{"formula": "orthorhombic NbRuP", "sg": "Pnma", "case": "(001) surface plane, 3.6 Å thick layer", "xc": "HSE", "density of electronic states g(E) within roughly 0.2 eV on either side of the Fermi level [states/eV per atom]": 0.610}
{"formula": "monoclinic LaAg5Zn7", "sg": "C2", "case": "(100) surface plane, 13.7 Å thick layer", "xc": "r²SCAN", "calculated VBM–CBM gap [eV]": 0.00}
{"formula": "orthorhombic W2B3", "sg": "Imm2", "case": "(100) surface plane, 9.1 Å thick layer", "xc": "r²SCAN+SOC", "work function φ [eV]": 5.10}
{"formula": "trigonal SnGe3C2", "sg": "P3m1", "case": "neutral Ge_i, 24 atoms per supercell", "xc": "v2-sregTM", "density of electronic states g(E) within roughly 0.4 eV on either side of the Fermi level [states/eV per atom]": 0.151}